1. α-cristobalite SiO2(101) with 4.9 single silanols per nm², etch step (*NH)(*O)2SiF + H2O(g) → (*NH)(*O)SiF(OH) + *OH (H2O breaking the Si-O back bond; NH in place of one of the site's O neighbours), 1.63 nm² cell: r2SCAN+rVV10 (remark: not checked against measurements) adsorption energy before reaction (negative if bound) -0.70 eV, reaction energy (from the separated reactants to the product) -0.08 eV, reaction energy (from the separated reactants to the product, at the best site found) -0.18 eV
2. bare silicon (001) wafer surface, 2×1 reconstructed, reaction PH3(g) → PH2* + H* (dissociative adsorption) at the two atoms of one dimer (bare Si and bare Si), 2.36 nm² slab cell: HSE06-D3(BJ)//r2SCAN+rVV10 (remark: not checked against measurements) adsorption energy before reaction (negative if bound) -1.42 eV, reaction energy (from the separated reactants to the product) -2.42 eV